{"formula": "C15 NbCo2", "sg": "No. 227", "case": "Ga_Co, 1 out of 16", "xc": "r2SCAN meta-GGA", "substitution energy [eV]": -1.0}
{"formula": "AuCu2SbS4", "sg": "No. 121", "case": "Mg_Au, 1 out of 4", "xc": "AM05", "remark": "doubtful: it includes the strain energy of another functional's geometry", "substitution energy [eV]": -2.8}
{"formula": "CrSeBr", "case": "Sb substituting for Se in a sheet, 1 in 12", "xc": "r2SCAN+rVV10", "remark": "doubtful: it includes the strain energy of another functional's geometry", "substitution energy [eV]": 2.5}
{"formula": "Sn4Si4CGe7", "sg": "P1", "case": "Ga substituting for Si (site 4 of 4), 1 in 8", "xc": "r2SCAN+SOC", "substitution energy [eV]": -0.1}
{"formula": "Ti-W-Mo-Co compound TiWMo2Co12", "sg": "No. 187", "case": "Pb_Mo, 1 out of 6", "xc": "optB88-vdW", "remark": "doubtful: it includes the strain energy of another functional's geometry", "substitution energy [eV]": 2.7}
{"formula": "CaMgAl4", "sg": "F-43m", "case": "Sr substituting for Ca, 1 in 8", "xc": "PET-OMat-S (machine-learned potential)", "substitution energy [eV]": 0.3}
{"formula": "cubic Hf3N4", "case": "Mg_Hf, 1 out of 24", "xc": "r2SCAN meta-GGA", "remark": "doubtful", "substitution energy [eV]": 4.6}
{"formula": "Al4NPAs2", "sg": "No. 25", "case": "C_N, 1 out of 4", "xc": "MACE-MPA-0 (machine-learned potential)", "substitution energy [eV]": 2.5}
{"formula": "cubic antiperovskite La3AlN", "case": "Ge_Al, 1 out of 8", "xc": "optB88-vdW", "remark": "doubtful: it includes the strain energy of another functional's geometry", "substitution energy [eV]": -0.7}
{"formula": "Fe2AgS3", "sg": "Cmce", "case": "Zn substituting for Ag, 1 in 4", "xc": "PET-OMat-S (machine-learned potential)", "substitution energy [eV]": -0.7}
{"formula": "strontium tin sulfide SrSnS2", "sg": "No. 26", "case": "Br_S (next to 4 Sn and 2 Sr), 1 out of 16", "xc": "HSE06 hybrid DFT", "remark": "doubtful: it includes the strain energy of another functional's geometry", "substitution energy [eV]": 0.7}
{"formula": "Cu2B2S3Se", "sg": "No. 5", "case": "Te_S (site 2 of 2), 1 out of 12", "xc": "MACE-MPA-0 (machine-learned potential)", "substitution energy [eV]": 1.6}